Simulation summary

* amorphous InGaZnO4 of low density (5.53 g/cm³), O atom (bonded to 2 In, 1 Ga and 1 Zn; 3.11 Å from the defect) at interstitial H (charge -1; as H on metal; nearest metals In at 1.7 Å, Ga at 2.9 Å, In at 2.9 Å, Ga at 3.4 Å and Ga at 3.5 Å): DFT (r2SCAN) (remark: not checked against measurements; a learned potential made the glass; usually not the lowest form at this charge; includes a lasting rearrangement of the glass; without the cell's charged background, about 0.2 eV higher per unit of positive charge; with the core hole its sign may differ) initial-state O 1s binding-energy shift (relative to its element's mean in the defect-free film) 0.51 eV, initial-state O 1s binding-energy shift (relative to the same atom without the defect) 0.06 eV